First-principles data

When a slab model of the (101) surface of Zr4GaSi (~8 Å thick, indexed on the ordered crystal's axes, outermost Ga replaced by Cd) is calculated with DFT-PBEsol, the electronic density of states near the Fermi level (within about 0.2 eV) is 1.053 states/eV per atom.

When the (110) surface of Y2CuGa in Fm-3m (9.9 Å film) is calculated with DFT-HSE06 (remark: doubtful), the electronic density of states near the Fermi level (within about 0.2 eV) is 0.527 states/eV per atom.

We ran DFT (LDA) on a monoclinic Au4Cu2Zn3(010) slab in C2/m (3.8 Å slab) (remark: doubtful) and found that its electronic density of states near the Fermi level (within about 0.2 eV) is 0.335 states/eV per atom.

We ran HISS on the (010) surface of V5Ru6Zn in Cmmm (6.3 Å film) and found that its electronic density of states near the Fermi level (within about 0.2 eV) is 0.672 states/eV per atom.

When an orthorhombic CaPdZn2Ge(100) slab in Imm2 (8.3 Å slab) is calculated with DFT-r2SCAN (remark: doubtful), the electronic density of states near the Fermi level (within about 0.2 eV) is 0.357 states/eV per atom.

We ran BEEF-vdW on the (010) surface of CeP2 in P21/c (6.2 Å film) and found that its electronic density of states near the Fermi level (within about 0.2 eV) is 1.576 states/eV per atom, its electron spin polarization in an energy window around EF is 75.98 % and its maximum local spin moment is 0.663 μ_B.

When tetragonal Zr2AuGe2 in P4/mbm is calculated with DFT-r2SCAN, the electronic density of states near the Fermi level (within about 0.2 eV) is 0.366 states/eV per atom.

We ran DFT-PBEsol on a tetragonal La2ScTe2S2(100) slab in I4/mmm (11.9 Å slab) (remark: doubtful) and found that its electronic density of states near the Fermi level (within about 0.2 eV) is 0.464 states/eV per atom.